Task: estimate the PBEsol with the coupling to phonons result for LaY (No. 141).
Answer: Sommerfeld coefficient γ 24.32 mJ/(mol K²)

Q: What does r2SCAN+rVV10 give for Bi$_4$Te$_2$O$_9$Br$_2$ (No. 99)?
A: The energy of formation is -1.26 eV per atom.

Q: What does HSE06 give for RbTlH$_2$S$_2$ (No. 87)?
A: The volume is 22.6 Å³ per atom.

In the lab, Bi2S3 (Pnma) shows a band gap of 1.3 eV (direct).
Task: estimate the r2SCAN+D4 result for Bi$_2$S$_3$ (No. 166).
Answer: theoretical band gap 1.07 eV

Q: What does r2SCAN+rVV10 give for ScSiTe$_3$ (No. 148) (temperature: 300)?
A: The lattice thermal conductivity in r2SCAN with dispersion forces at 300 K in the best direction is 6.7 W/(m K), the mean lattice thermal conductivity with one isotope of each element at 300 K by the Boltzmann equation in r2SCAN is 4.99 W/(m K), the share of the heat-carrying phonons' scattering that is by four-phonon collisions at 300 K by the Boltzmann equation in r2SCAN is 6 % and the free path beyond which half of the heat is carried at 300 K by the Boltzmann equation in r2SCAN is 65.1 nm.

Task: estimate the r2SCAN result for NbPt$_2$Sn$_2$ (No. 156).
Answer: net moment 0.00 μB per atom

Q: What does r2SCAN+rVV10 with independent particles and HSE06's gap give for Cu$_2$MoSe$_4$ (No. 121)?
A: The electronic permittivity by independent particles is 9.15, the spread of the onset of absorption between polarisations is 0.28 eV and the absorption coefficient at 589 nm is 4.64 per μm.

When BaO (Fm-3m) is measured, the formation enthalpy is -133.4 kcal/mol (heat of oxidation per mole of metal).
Q: What does r2SCAN give for BaO (No. 194)?
A: The energy of formation is -2.75 eV per atom.

Q: What does r2SCAN give for NaCdSb (No. 216)?
A: The energy of formation is -0.41 eV per atom.

Q: What does r2SCAN+rVV10 give for LiPt$_2$S$_3$ (No. 186)?
A: The theoretical band gap is 1.10 eV.

Q: What does r2SCAN give for ScTiN$_2$ (No. 194)?
A: The density is 4.84 g/cm³, the energy above competing phases is 97 meV/atom, the cohesive energy is 6.54 eV/atom and the states at Fermi level is 0.28 per eV per atom.

Q: What does r2SCAN+rVV10 give for CaSnF6 (Fm-3m) (remark: without LO-TO splitting)?
A: The top optical phonon is 636 cm⁻¹.

Experiment gives HfS2 (CdI2 type, P-3m1) an electronic permittivity of 6.2 (in the basal plane, 298 K, infrared reflectance).
Task: estimate the r2SCAN result for HfS$_2$ (No. 227).
Answer: electronic permittivity 7.65

Q: What does a calculation of effective masses (r2SCAN on HSE06+D3's structure, without spin-orbit coupling) give for Hg$_2$P$_2$Se$_6$ (No. 148)?
A: The electron mass in the heaviest direction is 2.86 mₑ.

Q: What does HSE06 give for Tl2Sr2U3O12 (R-3m)?
A: The theoretical band gap is 3.29 eV.

Task: estimate the PBEsol, at 300 K with vibrations result for Ti$_3$Mo$_2$Si$_3$B (No. 193).
Answer: volume at 300 K with vibrations by PBEsol 13.53 Å³ per atom